DFT results

Q: What does ωB97M-V//ωB97X-D3(BJ) give for the gas-phase protolysis WH2Cp2 + H2O2 → WH(OOH)Cp2 + H2 (remark: this method missed its lab check on activation energies)?
A: The enthalpy of the singlet transition state relative to the separated reactants at 298 K is 201.7 kJ mol⁻¹.

Q: What does harmonic transition-state theory on optB88-vdW//rev-vdW-DF2 give for the reaction Al(C2H5)(EtCp)* → Al(EtCp)* + C2H5* on Al/Ru-terminated RuAl(110) (remark: the same calculation in rev-vdW-DF2 missed its lab check on barriers)?
A: The log10 of the reverse rate constant in s⁻¹ at 300 °C, per site at unit coverages is 7.4.

Task: estimate the hybrid DFT (HSE06) result for a Zn–Ca defect pair (Zn$_{\mathrm{Al}}$–Ca$_{\mathrm{Al}}$) in wurtzite AlN (charge 0, spin 1, about C1 symmetry, nucleus: N with 2 Al at 1.86 Å, 1 Zn at 2.04 Å and 1 Ca at 2.20 Å, 3.8 Å from the atom with the most spin).
Answer: smallest-magnitude principal value of the ¹⁴N hyperfine tensor -5.98 MHz, intermediate-magnitude principal value of the ¹⁴N hyperfine tensor -6.50 MHz, principal ¹⁴N hyperfine coupling constant of largest magnitude 44.9 MHz and core contribution to A$_{iso}$(¹⁴N) -17.1 MHz

Task: estimate the r2SCAN+rVV10 result for the band of the bend of OH bonded to Si (the lower in wavenumber of 2 such; one mode per cell) at the reacting site after the step Hf-O-H* + InMe3 → Hf-O-InMe2* + CH4 (earlier: HfCl4 binds at O-H and loses Cl as HCl, then H2O replaces the grafted group's Cl with OH, releasing HCl (three times)) on (101)-oriented alpha-cristobalite SiO$_2$ with 4.9 Q3 Si-OH surface sites per nm² (cell area 1.6 nm²) (remark: the product may have lower forms).
Answer: weight of the assigned motion in the band 59 %

Task: estimate the r2SCAN on r2SCAN+rVV10 geometries result for an F atom (bonded to Xe, and to Hf of the surface) of intact adsorbed XeF2 on non-crystalline HfO$_2$ carrying 6.7 fluorine atoms per nm² of surface (0.84 nm⁻² coverage) (remark: one small patch, and a learned potential made the glass; the surface is metastable, as it has a lower form; at best metastable, as a reacted form is lower; less sure, as electrons probably drifted into a level that the hole pulls down).
Answer: q$_{Bader}$(F) with the core hole (hole charge included) 0.00 e and gain in QTAIM electron population of the adsorbate due to the core hole (exaggerates the charge transfer) 0.22

Q: What does ωB97X-D3(BJ) give for the pre-reactive complex for gas-phase ligand exchange between WH(O)Cl$_3$ and AlH$_3$ to form WH$_2$(O)Cl$_2$ and AlH$_2$Cl (spin multiplicity 1)?
A: The Al-Cl bond distance (bond that forms during the reaction) is 3.56 Å and the bond order (Mayer) of the Al–Cl bond formed on going from reactants to products is 0.00.

Task: estimate the DFT (PBEsol) result for substitutional Ti (Ag site) at the 1/2⟨110⟩ dislocation of edge character in Ag (Fm$\bar{3}$m) (Burgers vector b = 1/2⟨110⟩, ξ = ⟨112⟩, glide on (111), linear defect density of 1 per 9.9 Å).
Answer: Ti nearest-neighbour distance at the dislocation core 2.78 Å, Loewdin partial charge of the titanium atom at the dislocation core 0.11 e, distance from the dislocation core center to the most stable site 6.3 Å and excess Voronoi cell volume at its preferred segregation site in the solute-free core -1.3 %

Q: What does transition-state theory on PBEsol give for an isolated Ag adatom on Rh(110) (remark: the same calculation in r2SCAN+rVV10 missed its lab check on barriers; the prefactor is assumed, and may be tenfold off)?
A: The site-exchange rate per path with a top-layer atom, 25 °C is 1.6e-07 s⁻¹, the site-exchange rate per path with a top-layer atom, 100 °C is 0.0011 s⁻¹, the site-exchange rate per path with a top-layer atom, 250 °C is 26 s⁻¹ and the site-exchange rate per path with a top-layer atom, 400 °C is 6800 s⁻¹.

Task: estimate the r2SCAN+rVV10 with HSE06 band edges result for a Cd dopant on a Sb site in orthorhombic Sb$_2$Se$_3$ (Pnma) (4c Wyckoff site, 6 Se neighbors at an average of 2.95 Å, chemical potentials referenced to the elemental phases (Δμ$_i$ = 0)) (remark: not checked against measurements).
Answer: midgap formation energy -0.40 eV and energetically most favorable charge state, Fermi level halfway between VBM and CBM -1 e

Task: estimate the r2SCAN on r2SCAN+rVV10 geometries result for reacted SF4 (split into S (on Si and Ti), 3 × F (on Ti) and F (on Si and Ti)) on clean C54-TiSi$_2$(001) slab (0.64 nm⁻² coverage) (remark: the thin slab distorts; the surface is metastable, as it has a lower form; other products may be lower).
Answer: post-adsorption work function φ 4.75 eV

Task: estimate the harmonic transition-state theory on rev-vdW-DF2 result for the surface reaction H$_2$O(ads) → OH(ads) + H(ads) on Cp-covered Mo(321) (2.4 Cp nm⁻²) (surface cell area 1.67 nm²) (remark: this method missed its lab check on clean surfaces' barriers; the layer has a lower arrangement that the search missed; any barrier to entering the layer is left out).
Answer: log10(reaction probability per collision from the gas) at 300 °C, site blocking by the layer ignored -0.1

Task: estimate the LAK on r2SCAN+rVV10 geometries result for 2H-MoTe2 (P63/mmc) with V on 2% of the Mo sites (2.6×10²⁰ cm⁻³) (bulk layered crystal, periodic array of neutral dopants, at the undoped r2SCAN+rVV10 lattice, no spin-orbit coupling) (remark: not checked against measurements).
Answer: no. of itinerant holes per dopant atom 1

Task: estimate the LDA on PBEsol geometries result for randomly distributed Si_Lu substitutional defects in LuSi (Cmcm) (6.2 defects per 100 lattice sites, i.e. 12% of the Lu sublattice) (remark: many defects may have changed form on relaxing).
Answer: N(E$_F$) 0.47 states/(eV atom)

Task: estimate the DFT (r2SCAN) result for O-vacancy defect near the interface between HfO$_2$ and GaN(0001) (a-HfO$_2$/GaN(000$\bar{1}$) N-face, interface 2, 2.1 Å into the a-HfO$_2$, site bonded to 3 Hf) (remark: one site in one model; the same calculation in HSE06 missed its lab check).
Answer: energy of the +1/0 transition level relative to the valence-band edge of GaN 2.36 eV

Task: estimate the harmonic transition-state theory on r2SCAN+rVV10//rev-vdW-DF2 result for the reaction Si2Cl6* → SiCl2SiCl3* + Cl* on Si-terminated PtSi(011) (axes b < a < c) precovered with 17.7 Pt per nm² (1.58 nm² cell) (remark: the same calculation in rev-vdW-DF2 missed its lab check on clean surfaces' barriers; may be too fast, as any rise to the separated fragments isn't counted).
Answer: log10 of the forward rate constant in s⁻¹ at 200 °C 9.9, log10 of the forward rate constant in s⁻¹ at 300 °C 10.3, log10 of the forward rate constant in s⁻¹ at 400 °C 10.5 and reactive sticking coefficient at 300 °C (log10) 0.0

Task: estimate the LAK with a full core hole on r2SCAN geometries result for a random O atom in amorphous indium gallium zinc oxide with an atomic ratio of In:Ga:Zn = 1:3:6 (defect-free) (remark: such values missed their lab check; a learned potential made the glass).
Answer: O K-edge absorption onset averaged over the 6 sites bonded to 1 In and 3 Zn (0.25 Mb threshold, 1 eV broadening, calibrated to the measured ZnO peak) 531.85 eV, onset energy E$_{onset}$ of the O K absorption edge at 0.25 Mb (average of the 3 sites with a first coordination shell of 4 Zn, 1 eV broadening, calibrated against the measured ZnO peak) 532.12 eV, O K-edge XAS centroid (528–548 eV, 1 eV broadening, calibrated to the measured ZnO peak, averaged over 64 sites) 538.54 eV, spectral centre of mass of the O K-edge absorption (528 to 548 eV, 1 eV smearing, calibrated using the measured peak of ZnO, minimum among 64 sites) 538.06 eV, O K-edge absorption centroid (528–548 eV, 1 eV broadening, calibrated to the measured ZnO peak, maximum over 64 sites) 539.11 eV and 1σ(E$_{centroid}$) for O K-edge XAS over 64 sites 0.20 eV

Task: estimate the RPBE//r2SCAN+rVV10 result for the etch step (*Si)SiCl3 + Cl(g) → *Si• + SiCl4(g) (Cl• breaking the last Si-Si back bond; once the site has reacted with 2 HCl) on Si(100)-(2×1), with one H on each dimer atom (1.18 nm² cell) (remark: not checked against measurements; without the halogen atom's spin-orbit coupling).
Answer: adsorption energy of the reactant in the initial state, negative when bound -0.21 eV

Task: estimate the DFT (r2SCAN) result for the asymmetric 52.2° grain boundary (5 -11 3)/(-5 -9 7) (Σ31) in fcc Al.
Answer: V$_{exc}$ per unit area 0.35 Å

Task: estimate the PW6B95-D3(BJ)//ωB97X-D3(BJ) result for the gas-phase ligand exchange Mo((CH3)3CN)2Cl2 + AlH3 → MoH((CH3)3CN)2Cl + AlH2Cl (remark: not checked against measurements).
Answer: molar reaction enthalpy Δ$_r$H at T = 298 K -36.0 kJ mol⁻¹

Task: estimate the r2SCAN+rVV10//rev-vdW-DF2 result for dissociation of adsorbed SiCH3 into adsorbed CH3 and adsorbed Si on Ni-terminated δ-Ni2Si(100), axes ordered b < a < c, at a PF3 precoverage of 2.9 nm⁻² (A = 1.05 nm²) (remark: the same calculation in rev-vdW-DF2 missed its lab check on clean surfaces' barriers).
Answer: forward activation barrier from the adsorbed reactant 1.40 eV, reverse reaction barrier with respect to separately adsorbed products 1.00 eV and ΔE$_a$,app (covered − clean), with gas-phase reference states 0.30 eV

Q: What does DFT (r2SCAN) give for Al on Y's site next to a vacancy of O in cubic Y2O3 (Ia-3) (charge 0, C1 symmetry, local vibrational mode: the only one found about its light atoms, mostly of atoms other than the defect's Al) (remark: may lie within the host's longitudinal optical band)?
A: The normalized kinetic energy distribution (KED) weight in the mode for a neighboring O atom 1.84 Å away from the defect's Al is 0.18, the squared amplitude of the normalized mass-weighted eigenvector on an O atom close to the defect is 0.17, the mode kinetic energy fraction on the defect Al is 0.07 and the normalized kinetic energy distribution (KED) weight in the mode for a neighboring O atom 1.85 Å away from the defect's Al is 0.03.

Task: estimate the rev-vdW-DF2 result for an ordered monolayer of the phosphonic acid C12H27O3P (R-PO(OH)2 → RPO3H* + ½ H2, R = dodecyl) on clean niobium (110) surface (2-molecule cell, 5.21 molecules/nm²).
Answer: number of gauche defects in the tails 0 per cell, mean number of surface anchoring bonds 3 per molecule and mean d(O_mol–Nb_surf) 2.28 Å

Task: estimate the r2SCAN+rVV10 result for a top Zr atom (originally bonded to 6 F; already out on the surface, 6.4 Å from its lattice site) carrying 1 C2H5 (the surface has 1 F fewer) on fluorinated ($\bar{1}$11) surface of monoclinic ZrO$_2$ with 18.0 F atoms per nm² (on a reconstructed surface, cell area 1.33 nm²) (remark: includes a rearrangement of the surface; the surface has many rebuilt forms, and lower ones may exist; the surface is metastable, as it has a lower form).
Answer: Bader net atomic charge (NAC) of Zr 2.61 e, Σq_Bader over the ligands -0.32 e, Δz of the Zr atom (positive outward) -2.66 Å, length of the shortest bond between Zr and a surface atom 2.05 Å and CN of Zr to the surface (remaining bonds, excluding ligands) 7

Q: What does PBE0-D3(BJ)//ωB97X-D3(BJ) give for the gas-phase dissociative electron attachment e⁻ + GaMe3(thf) → GaMe2(thf)⁻ (as loosely held pieces) + CH3 (thf: tetrahydrofuran) (remark: not checked against measurements)?
A: The reaction threshold energy from thermochemistry at 0 K is 2.55 eV.

Q: What does PBEsol on HSE06 geometries give for a vacancy–F defect pair (V$_{\mathrm{O}}$–F$_{\mathrm{O}}$) in A-type La$_2$O$_3$ (charge -2, spin 3/2, on the O site with 6 La at a mean 2.73 Å and the O site with 4 La at a mean 2.39 Å, about Cs symmetry, nucleus: F with 6 La at 2.64 to 2.96 Å and 1 O at 2.97 Å, part of the defect, 2.91 Å from the atom with the most spin) (remark: the ground state is unsure; in a test radical the isotropic part was over 25% off the all-electron value)?
A: The a$_{iso}$(¹⁹F) is 15.3 MHz and the anisotropic hf coupling A$_{aniso}$ of ¹⁹F (A∥ = A$_{iso}$ + 2A_aniso) is 2.20 MHz.

Task: estimate the PBEsol ΔSCF on r2SCAN+rVV10 geometries result for a C atom (in a molecule with no bond to the surface; bonded to 2 O and C) of intact adsorbed tBuCOOH on β-Si$_3$N$_4$(0001) slab terminated by 6.0 NH$_2$ and 6.0 NH per square nanometer of surface (0.67 nm⁻² coverage) (remark: not checked against measurements; less sure, as electrons probably drifted into a level that the hole pulls down).
Answer: core-level C 1s binding-energy shift (relative to C bonded to 2 O and C in gaseous tBuCOOH) -2.16 eV

Task: estimate the PBEsol on r2SCAN+rVV10 geometries result for tetragonal (P4mm) BaTiO$_3$(001) sandwiched between short-circuited Pt(001) electrodes (film: 17 cation layers, termination: BaO, biaxial strain: -3%, electrodes: Pt (fcc) strained to the film, model: abrupt single-domain) (remark: not checked against measurements).
Answer: out-of-plane electric field E$_z$ inside the film (negative if antiparallel to P) 0.8 MV/cm

Q: What does rev-vdW-DF2 give for an ordered monolayer of the carboxylic acid C19H38O2 (R-COOH → RCOO* + ½ H2, R = octadecyl) on clean copper (110) surface (1-molecule cell, 3.72 molecules/nm²) (remark: this kind of calculation missed its lab check; such changes were mostly too negative; a thicker slab binds a little more weakly)?
A: The work function change upon coating is -0.31 eV.

Task: estimate the LAK with a full core hole on r2SCAN geometries result for an O atom (neighbours Zn at 1.98 Å (which has 5 O), Zn at 2.02 Å (4 O), In at 2.20 Å (6 O), In at 2.33 Å (5 O)) in amorphous indium gallium zinc oxide with an atomic ratio of In:Ga:Zn = 5:1:6 (defect-free quenched configuration #5, spectral broadening 1 eV, measured ZnO peak used as the energy calibration standard) (remark: not checked against measurements; a learned potential made the glass).
Answer: O K-edge XAS peak cross-section (1st of 3 peaks) 1.25 Mb, maximum cross-section σ$_{max}$ of O K-edge absorption peak 2 of 3 0.78 Mb and O K-edge XANES peak cross-section (peak 3 of 3) 0.40 Mb

Task: estimate the PBEsol on r2SCAN geometries result for Ga on N's site in Nb2N (P-31m) (the lowest of the inequivalent sites) (remark: not checked against measurements).
Answer: defect formation energy of dissolved Ga, chemical potentials set by bulk Ga and N$_2$ 6.18 eV

Q: What does r2SCAN+rVV10 give for a B dopant on a Te site in ZnTe (F$\bar{4}$3m)?
A: The nearest-neighbour distance d$_{NN}$ of B (neighbour: Zn), charge +1 is 2.11 Å, the off-centre displacement of the B atom at charge +1 is 0.68 Å, the nearest-neighbour distance d$_{NN}$ of B (neighbour: Zn), charge 0 is 2.05 Å and the off-centre displacement of the B atom at charge 0 is 0.57 Å.

Q: What does optB88-vdW//rev-vdW-DF2 give for the surface reaction MoOCl$_4$_ad → MoCl$_4$_ad + O_ad on Si-terminated MoSi$_2$(112) (tetragonal phase) in the presence of 7.3 coadsorbed H per nm² (surface cell area 1.24 nm²) (remark: the same calculation in rev-vdW-DF2 missed its lab check on clean surfaces' barriers; the barrier may be too high, as the path starts above the reactants' lowest state; the surface itself rearranges; the layer rearranges into a higher form than its reference, and a lower one may exist; any barrier to entering the layer is left out)?
A: The E$_a$,app (from the gas-phase reactant) is -1.20 eV.